Calculated properties

* amorphous SiOCN with 11% H (modelled as Si40O40N18C10H14), reaction Si-C + NH3 → Si-NH2 + H-C of one molecule with one Si-C bond, at one 1.88 Å bond picked as typical, with the attacked Si bonded to 2 O, 1 N and 1 C, and the leaving C to 2 H and 2 Si at angles of 106°, 106° and 129° to the bond: r2SCAN+rVV10 (remark: the glass is a bond-switching model) zero-point correction ΔE_ZPE for the intact molecule adjacent to the bond before reaction (vs. isolated molecule and pristine glass) 0.09 eV, change in zero-point energy from the isolated gas molecule and empty glass to the transition state -0.02 eV, ZPE correction to the reaction energy (from the gas-phase molecule and pristine glass) 0.17 eV
* amorphous In-Ga-Zn-O (In:Ga:Zn = 1:3:6), Zn atom (neighbours O at 1.94, 1.96 and 2.10 Å; nearest metal In at 2.94 Å; 4.8 Å from the defect) with the most spin in its sphere at an O vacancy holding one H (charge 0; as H on metal; the missing O was bonded to 1 In and 2 Zn; nearest metals Zn at 1.8 Å, In at 2.2 Å, Zn at 2.5 Å, Zn at 2.8 Å and Zn at 3.0 Å): HSE06 on r2SCAN geometries (remark: not checked against measurements; a learned potential made the glass; it may ionize in a larger cell; the isotropic part lacks core polarization; this form is never the stable one in HSE06) A_iso(⁶⁷Zn) 330 MHz, smallest-magnitude principal value of the ⁶⁷Zn hyperfine tensor 320 MHz, intermediate-magnitude ⁶⁷Zn A-tensor principal component 321 MHz, ⁶⁷Zn hyperfine tensor eigenvalue of greatest magnitude 348 MHz
* clean Si(100)-p(2×2) with buckled dimers, surface Si atom (bonded to 2 Si, and to O of the adsorbate; 0.5 Å below the adsorbate-free surface's top heavy atom) beside reacted N2O (split into N2 (with no bond to the surface) and O (on Si)), areal coverage of 0.85 per square nanometer: r2SCAN on r2SCAN+rVV10 geometries (remark: other products may be lower; less sure, as electrons probably drifted into a level that the hole pulls down) Bader charge of Si with the core hole (hole charge included) 0.10 e
* gaseous InCl(OEt), name: chloro(ethoxo)indium: CCSD(T)//ωB97X-D3(BJ) (remark: not checked against measurements; the ion is at best metastable) AIE 7.54 eV